At the r2SCAN+rVV10 level, a freestanding HfO2 membrane with (001) faces and 6 cation layers, derived from the tetragonal P42/nmc polymorph (indexing cell 3.6 Å × 3.6 Å × 5.2 Å, H2O uptake of 4 per 25 Å² per side) (remark: not checked against measurements; it may have no barrier to the lower form; only metastable) shows an expansion (+) or contraction (−) of the 1–2 cation layer spacing relative to bulk (numbering starts at the outermost layer, both faces averaged) of -0.2 %, an expansion (+) or contraction (−) of the 2–3 cation layer spacing relative to bulk (numbering starts at the outermost layer, both faces averaged) of -0.1 % and an expansion (+) or contraction (−) of the 3–4 cation layer spacing relative to bulk (numbering starts at the outermost layer, both faces averaged) of -0.1 %.